Computed values

GGA-PBEsol predicts that Cd1 Mg3 Te4 (Pmm2, no. 25) has a polycrystalline shear wave velocity of 1.678 km s⁻¹ and an elastic-constant Debye temperature TD of 174.2 K.
r²SCANh gives Cd1 Hg1 Te2 (Pmn21, no. 31) a volume per atom of 36.9 Å^3/atom.
r²SCAN gives hexagonal lithium phosphide (P63/mmc, no. 194) (at 3 GPa) a length of lattice vector c of 7.361 angstrom, a crystallographic density Dx of 1.583 g/cm3, an average nearest-neighbor distance of 2.409 angstrom, a minimum distance from P to its nearest neighbors of 2.384 angstrom, a longest P bond length in the first coordination shell of 2.677 angstrom and a (V − V0)/V0 of -6.365 %. Experiment gives Li3P (Na3As type, P63/mmc) at ambient pressure a = 4.273, c = 7.595 Å. Experiment gives Li3P (hexagonal, P63/mmc) at ambient pressure a density of 1.43 g/cm³.
Vashishta (force field) predicts that WZ indium(III) phosphide (-2.4% biaxial strain in the (11-20) plane, other dimensions held) has an E(ε) − E(0) of 13.81 meV atom⁻¹ and a mean in-plane stress σ∥ (positive = tensile) of -3.647 GPa.
r²SCAN+SOC predicts that Mo1 N3 Ta2 (R32, no. 155) (+2% uniaxial strain along [0001]) has a N(E) within ~0.2 eV of EF of 0.378 states/eV per atom, an E(ε) − E(0) of 8.924 meV atom⁻¹ and a uniaxial stress (tension positive) of 13.62 GPa.
TASK predicts that Bi1 Ru1 Ta1 (F-43m, no. 216) has a hole effective mass (harmonic mean over directions) of 0.546 m₀.
RS-DDH+SOC gives H3 Na2 Rb1 (Immm, no. 71) (on the lattice of CsNa2H3) a calculated band gap of 5.21 eV.
r²SCAN+D3(BJ) predicts that Te4 Ti1 Zr1 (P2/m, no. 10) (at 1.5 GPa) has a calculated band gap of 0.00 eV.